| compound | space group | system | theory | result |
|---|---|---|---|---|
| SrAl | #166 | (11-20) facet, film 6.7 angstroms in thickness | DFT (PBEsol) | work function 3.2 eV |
| MgCd5S6 | R3 | - | DFT (r2SCAN) | lattice constant a 7.167 Å; lattice constant c 20.16 Å |